Calculated properties

formula  space group  functional  remark  top zone-centre optical mode [cm⁻¹]
tetragonal Ni3Fe2Mn  P4/mmm, #123  MEAM (force field)  without LO-TO splitting  267